Simulation summary

According to one-shot HSE06 on r2SCAN+rVV10 orbitals and geometries, a free-standing (011) slab of monoclinic (P21/c) HfO2 with 8 cation layers (1 O replaced by 2 Cl apiece on each surface per 37 Å² cell) (remark: this method missed its lab check; the k-mesh can miss a band edge) has an IE from the bulk valence band edge (two-face mean) of 9.51 eV.

According to r2SCAN+rVV10, a polar o-phase (Pca21) Hf0.5Zr0.5O2 (110) film with 8 layers of metal ions and vacuum on both sides (c-axis polarization, alternating hafnium and zirconium planes, H2O uptake of 3 per 37 Å² per side) (remark: not checked against measurements; sensitive to the arrangement of H; the k-mesh can miss a band edge) has a mean IE of the two faces of 5.88 eV, an average electron affinity (EA) of the top and bottom surfaces of 1.17 eV and a calculated energy band gap (counting any surface states) of 4.72 eV.

At the HSE06 on r2SCAN+rVV10 geometries level, a free-standing (010) slab of monoclinic (P21/c) ZrO2 with 7 cation layers (without adsorbed species) (remark: this method missed its lab check; the k-mesh can miss a band edge) shows an IE from the bulk valence band edge (two-face mean) of 8.82 eV.